Simulation summary

At the r²SCAN level, an H on metal at an O vacancy holding one H (charge -1; with two electrons trapped on metals) in amorphous InGaZnO4 (cooled at 270 K/ps) (remark: such values missed their lab check, which had only other elements; a learned potential made the glass; most sites may ionize in a larger cell; some sites aren't minima in HSE06; most sites include a lasting rearrangement of the glass; most sites are probably less stable than at charge +1) shows a size of the quadrupole coupling C_Q of ²H (mean over 22 sites) of 0.066 MHz, a size of the quadrupole coupling C_Q of ²H (lowest of 22 sites) of 0.038 MHz, a size of the quadrupole coupling C_Q of ²H (highest of 22 sites) of 0.100 MHz, a scatter (1σ) of the size of the quadrupole coupling C_Q of ²H (over 22 sites) of 0.019 MHz, a size of the quadrupole coupling C_Q of ²H (mean over the 6 sites where it's bonded to 1 Ga) of 0.076 MHz and a size of the quadrupole coupling C_Q of ²H (mean over the 3 sites where it's bonded to 1 Ga and 1 Zn) of 0.067 MHz.